{"compound": "hydroxylated monoclinic HfO2(-111), with 2.3 terminal OH and 2.3 bridging OH per nm²", "system": "N atom (in C8H25N4Sn; bonded to 2 C and Sn, and to Hf of the surface; one of 2 alike) of reacted Sn(NMe2)4 (turned into C8H25N4Sn (with H from the slab, on Hf and O)), coverage 0.76 per nm²", "method": "PBEsol ΔSCF on r²SCAN+rVV10 geometries", "remark": "not checked against measurements; other products may be lower", "ΔBE(N 1s) relative to N bound to 2 C and Sn in TDMASn vapor [eV]": -0.06}
{"compound": "one Pd atom on free-standing graphene with a divacancy rebuilt as three pentagons and three heptagons", "method": "HSE06+rVV10 on r²SCAN+rVV10 geometries", "remark": "not checked against measurements", "out-of-plane migration barrier through the layer from the landing site [eV]": 5.17}
{"compound": "surface reaction cyclo[C(CH₂CH₃)(O)CCCHCHCH](a) → CH₃CH₂C(O)CCCHCHCH(a) on the Mo(321) facet", "method": "RPBE//rev-vdW-DF2", "activation barrier relative to the adsorbed reactant [eV]": 0.33}
{"compound": "amorphous Al₂O₃ with 7.2 OH per 100 Å² of surface", "system": "tetrakis(dimethylamido)molybdenum adsorbed on a full inhibitor layer of (dimethylamino)trimethylsilane (bound by SiMe3(NMe2) + H* → SiC3H9* + C2H7N; 2.7 per nm²), less one molecule per cell,, in-plane cell area 1.11 nm²", "method": "r²SCAN+rVV10", "remark": "not checked against measurements; one patch of a glass that a learned potential made; the slab has a lower form", "E_ads of the molecule (negative = bound) [eV]": -0.88}
{"compound": "Ta(NMe2)5 adsorbed on bare α-quartz SiO2(0001), closed by siloxane bridges", "system": "non-dissociative adsorption, θ = 0.70 nm⁻²", "method": "rev-vdW-DF2//r²SCAN+rVV10", "remark": "not checked against measurements", "binding energy to the surface (negative if bound) [eV]": -0.58}
{"compound": "H-terminated Si(110) (apart from the reaction site)", "system": "band of the bend of H bonded to two Si (one mode per cell) at the reacting site after the step SiH2Cl* → SiH* + HCl(g) (at two bonded surface atoms (Ge-SiH2Cl and Ge-H)), 1.3 nm² per periodic cell", "method": "r²SCAN+rVV10", "remark": "the product may have lower forms", "weight of the assigned motion in the band [%]": 75}
{"compound": "InGaZnO₄ quenched into the amorphous state at 270 K ps⁻¹", "system": "11 non-hydroxyl O atoms (those within 4 Å of the defect) at interstitial H (charge -1; as a hydroxyl; nearest metals In at 2.6 Å, In at 2.7 Å, Ga at 2.8 Å, In at 2.8 Å and In at 3.0 Å)", "method": "r²SCAN", "remark": "not checked against measurements; a learned potential made the glass; metals trap two of the electrons, and in HSE06 such forms are almost never as stable as charge +1; includes a lasting rearrangement of the glass; without the cell's charged background, about 0.2 eV higher per unit of positive charge", "mean initial-state ΔEB(O 1s) relative to the same atoms with no defect [eV]": 0.04}
{"compound": "anatase TiO₂", "space_group": "I4₁/amd", "system": "substitutional N impurity at the O site (N_O), charge -1, atom: Ti with 1 N at 1.92 Å and 5 O at 1.94 to 2.12 Å, 1.9 Å from the defect", "method": "r²SCAN", "net Bader charge on Ti in the ground state [e]": 2.25, "change in Ti Bader charge relative to the perfect crystal [e]": -0.08}